Simulation summary

Task: estimate the r2SCAN-D4/SMD//B3LYP-D4 result for Si(OH)₂(CH₃)(OSi(OH)₃) + H₂O₂ → Si(OH)₂(CH₃)(OOH) + Si(OH)₄ (in water) (undissociated molecules at 1 mol/L in pure water, no explicit solvent) (remark: checked against only a few measurements).
Answer: reaction Gibbs energy ΔrG at 25 °C 22.6 kJ mol⁻¹

Task: estimate the ωB97M-V/C-PCM//B3LYP-D4 result for the HF + Si(OH)₃(SiF₃) reaction yielding SiF₄ + SiH(OH)₃ in water (undissociated molecules at 1 mol/L in pure water, no explicit solvent) (remark: checked against only a few measurements).
Answer: reaction Gibbs energy ΔrG at 25 °C -148.3 kJ mol⁻¹

Task: estimate the ωB97M-V/C-PCM//B3LYP-D4 result for the HOCl + GeH₃(GeH₃) reaction yielding HCl + GeH₂(OH)(GeH₃) in water (undissociated molecules at 1 mol/L in pure water, no explicit solvent) (remark: checked against only a few measurements).
Answer: reaction Gibbs energy ΔrG at 25 °C -263.1 kJ mol⁻¹

Task: estimate the r2SCAN-D4/SMD//B3LYP-D4 result for the aqueous reaction H3PO4 + Sc(OH)2(NHScCl2(H2O))(H2O) → ScCl2(OP(O)(OH)2)(H2O) + Sc(OH)2(NH2)(H2O) (undissociated molecules at 1 mol/L in pure water, no explicit solvent) (remark: checked against only a few measurements).
Answer: reaction Gibbs energy ΔrG at 25 °C -75.3 kJ mol⁻¹

Q: What does ωB97M-V/C-PCM//B3LYP-D4 give for the HF + Si(OH)₃(SiF₃) reaction yielding SiHF₃ + SiF(OH)₃ in water (undissociated molecules at 1 mol/L in pure water, no explicit solvent) (remark: checked against only a few measurements)?
A: The reaction Gibbs energy ΔrG at 25 °C is -173.6 kJ mol⁻¹.

Q: What does ωB97M-V/SMD//B3LYP-D4 give for the reaction of Si(OH)₃(Si(SiH₃)₃) with HF in water to yield SiF(OH)₃ and SiH(SiH₃)₃ (undissociated molecules at 1 mol/L in pure water, no explicit solvent) (remark: checked against only a few measurements; the continuum hydrates HF too weakly)?
A: The reaction Gibbs energy ΔrG at 25 °C is -147.4 kJ mol⁻¹ and the electronic energy of reaction is -132.7 kJ mol⁻¹.